{"compound": "ordered MgSe₀.₅Te₀.₅(112̄0) surface", "space_group": "P3m1", "system": "11.0 Å thick film", "method": "r2SCAN", "computed electronic band gap [eV]": 3.04}
{"compound": "Al3 Ga1 Li4 Se8", "space_group": "I4̄m2", "method": "HSE06", "computed electronic band gap [eV]": 2.61}
{"compound": "Cu2 Li1 S1 Se3 Ta1", "space_group": "Cm", "method": "GW (G0W0@r2SCAN)", "computed electronic band gap [eV]": 2.65}
{"compound": "CmCl₃(0001) surface", "space_group": "P6₃/m", "system": "10.3 Å thick film", "method": "HISS", "computed electronic band gap [eV]": 5.72}
{"compound": "C3 Cr2 N1 Ti2(112̄0) surface", "space_group": "R3̄m", "system": "7.3 Å thick film", "method": "HSE06", "computed electronic band gap [eV]": 0.00}
{"compound": "ordered Mg₀.₅Zn₀.₅O(100) surface", "space_group": "Pmma", "system": "14.8 Å thick film", "measured": "Mg0.5Zn0.5O (alloy): band gap = 4.5 eV (film)", "method": "PBEsol", "computed electronic band gap [eV]": 2.35}
{"compound": "Y4AgIn", "space_group": "P4/mmm", "system": "(110) surface, 10.0 Å film", "method": "HISS", "computed electronic band gap [eV]": 0.00}
{"compound": "ordered NaCl₀.₈Br₀.₂(110) surface", "space_group": "C2/m", "system": "7.6 Å thick film", "method": "r2SCAN", "computed electronic band gap [eV]": 5.02}
{"compound": "Hf5 Mo1 Ru4(101) surface", "space_group": "P4/mmm", "system": "9.5 Å thick film", "method": "vdW-DF-C09", "computed electronic band gap [eV]": 0.00}
{"compound": "Ag1 Cl5 K4(100) surface", "space_group": "I4", "system": "14.3 Å thick film", "method": "HSE06", "computed electronic band gap [eV]": 4.50}
{"compound": "Ba1 In4 Ir1 Rh2(101̄0) surface", "space_group": "R3̄m", "system": "5.2 Å thick film", "method": "LDA", "computed electronic band gap [eV]": 0.00}
{"compound": "Au1 In4 Sb1", "space_group": "R3̄m", "method": "HSE06", "computed electronic band gap [eV]": 0.00}